Computed values

We ran GGA-PBEsol on Cr incorporated on the Al sublattice in CsCl-type FeAl (substitution level 1/16) and found that its density of states within about 0.4 eV of the Fermi energy is 1.091 states/eV per atom, its spin polarization around the Fermi energy is -51.23 % and its highest spin moment of any atom is 0.624 μB.

When L-LiTa3O8 is calculated with r2SCAN+rVV10, the formation energy from the elements is -3.08 eV atom⁻¹.

We ran GGA-PBEsol on Ag incorporated on the Pd sublattice (9-fold site) in Pd3S (Cmcm) (substitution level 1/24) and found that its density of states within about 0.4 eV of the Fermi energy is 0.500 states/eV per atom.

When Hf incorporated on the W sublattice in TaW2Mo2 (R-3m) (substitution level 1/14) is calculated with GGA-PBEsol, the density of states within about 0.4 eV of the Fermi energy is 0.456 states/eV per atom.

When Y4Lu4C3N (C2/m) is calculated with r2SCAN+SOC, the density of states within about 0.4 eV of the Fermi energy is 0.603 states/eV per atom.

When Al incorporated on the Fe sublattice in orthorhombic FeB4 (substitution level 1/8) is calculated with BEEF-vdW, the density of states within about 0.4 eV of the Fermi energy is 0.357 states/eV per atom.

When Li4Sn2S5O (Cm) is calculated with GGA-PBEsol, the calculated energy gap is 1.75 eV.

We ran GGA-PBEsol on YCu6Ga6 (C2/m) and found that its density of states within about 0.4 eV of the Fermi energy is 0.260 states/eV per atom.

We ran HSE on a freestanding sheet of Fe2Ga2S5 (P6_3/mmc) (2 layers thick) (remark: not the ground state; doubtful) and found that its calculated energy gap is 1.41 eV.

When a (110)-oriented surface of HfPd2Ag (P4/mmm) (film thickness 9.6 Å) is calculated with HSE12s, the work function Φ is 4.32 eV.

When VRhNiZn (P4mm) is calculated with HSE, the density of states within about 0.2 eV of the Fermi energy is 0.695 states/eV per atom and the average vF is 4.001 10⁵ m/s.

We ran r²SCAN on a (11-20)-oriented surface of Tl2GeF6 (P-3m1) (film thickness 8.7 Å) and found that its conduction band minimum below the vacuum level is 2.82 eV.

We ran LDA on a (010)-oriented surface of MgRh3In2 (Cmmm) (film thickness 13.4 Å) and found that its density of states within about 0.2 eV of the Fermi energy is 0.458 states/eV per atom.

When a neutral Ni-site vacancy in MnNi2Al4 (R-3m) (cell size N_atoms = 28) is calculated with r2SCAN+rVV10, the density of states within about 0.4 eV of the Fermi energy is 0.391 states/eV per atom, the spin polarization around the Fermi energy is -18.69 %, the total magnetic moment per cell is 12.42 μB and the highest spin moment of any atom is 3.374 μB.

We ran HSE on the (101) surface of Fe4CoAl (P4/mmm) (10.7 Å film) (remark: doubtful: it includes the strain energy of another functional's geometry) and found that its E_surf is 1.99 J/m2.

We ran GGA-PBEsol on a neutral V-on-Mo antisite in V2MoCr (Fm-3m) (32-atom cell) and found that its density of states within about 0.4 eV of the Fermi energy is 1.021 states/eV per atom.

When a thin (100)-oriented layer of V2Al3 (approx. thickness: 9 Å, orientation: {310} (parent cubic basis), substitution: Ga for outermost Al) is calculated with GGA-PBEsol, the mean nearest-neighbour distance is 2.529 Å, the distance between the outermost atomic planes is 7.603 Å and the first-neighbor distance from a substitutional site to the film's host atoms is 2.516 Å.

We ran r²SCAN on Ti2TaNbAl10Hg2 (Pmm2) (two dopants in close proximity) and found that its d_min(Hg–Hg) is 3.328 Å.

When Zr4O4TeS3 (I4mm) is calculated with HSE06+D3, the mass per unit volume is 5.342 g/cc, the mean nearest-neighbour distance is 2.367 Å, the unit-cell parameter a is 4.918 Å, the lattice parameter c is 16.78 Å, the average distance from Te to its 12 nearest neighbors is 3.322 Å and the average distance from S to its 12 nearest neighbors is 3.096 Å.

When a (11-20)-oriented surface of Sn2Ge3SeTe4 (R3m) (film thickness 8.5 Å) is calculated with rev-vdW-DF2, the calculated energy gap is 0.68 eV.

We ran r²SCAN on P substituting for C (site 2 of 3) in Ta4TiC5 (R-3m) (1 in 20) and found that its energy of substitution is 2.09 eV.

We ran GGA-PBEsol on N incorporated on the O sublattice in Mg3ZnO4 (P-43m) (substitution level 1/16) and found that its total magnetic moment per cell is 0.998 μB and its highest spin moment of any atom is 0.470 μB.

We ran SevenNet-l3i5 (machine-learned potential) on Ba3Zn2P4 (C2/m) and found that its lowest optical phonon frequency at Γ (imaginary shown as negative) is 56.19 cm^-1.

When the (100) surface of KAuCl2 (C2/m) (12.2 Å film) is calculated with GGA-PBEsol (remark: doubtful), the slab thickness between the outermost nuclei is 9.982 Å.

We ran r²SCAN on a (10-10)-oriented surface of Y6FeSn2 (P-62m) (film thickness 20.9 Å) and found that its density of states within about 0.2 eV of the Fermi energy is 0.609 states/eV per atom, its spin polarization around the Fermi energy is -3.63 % and its highest spin moment of any atom is 2.666 μB.

When IrCo (R-3m) is calculated with GGA-PBEsol, the formation energy from the elements is 0.08 eV atom⁻¹.

We ran rMS-RPBEl on C substituting for O in α-cristobalite SiO2 (P41212) (3.12% C) and found that its total magnetic moment per cell is 2 μB and its highest spin moment of any atom is 0.844 μB.

We ran GGA-PBEsol on CoPd2Al3 (P4/mmm) (remark: without LO-TO splitting) and found that its maximum zone-center phonon frequency (no LO-TO splitting) is 365 cm^-1.

When Ag3Zn3Al2 (C2/m) is calculated with HSE, the density of states within about 0.2 eV of the Fermi energy is 0.205 states/eV per atom.

When Fe incorporated on the Ni sublattice in Sc4IrNi2Cu (R-3m) (doped with 25% iron) is calculated with LDA, the density of states within about 0.4 eV of the Fermi energy is 0.653 states/eV per atom.

When the (110) surface of Ir3Ni (P4/mmm) (7.6 Å film) is calculated with HISS, the calculated energy gap is 0.00 eV.

When Ag3Cu3Pt (Cmcm) is calculated with MACE-MPA-0 (machine-learned potential), the isotropic aggregate VS is 1.760 km s⁻¹ and the Debye temperature from elastic constants is 238.4 K.